Simulation summary

Within r²SCAN, MgScNb2N4 (P2/m) is found to have a spectral position of the reflectivity minimum of 510 nm and a dip reflectance of 24 %. Ba3Au2Sn7 (Cmmm) was studied in r²SCAN, where its average QTAIM atomic volume of Ba equals 27.7 Å^3, its average QTAIM atomic volume of Au equals 28.9 Å^3 and its average QTAIM atomic volume of Sn equals 31.2 Å^3.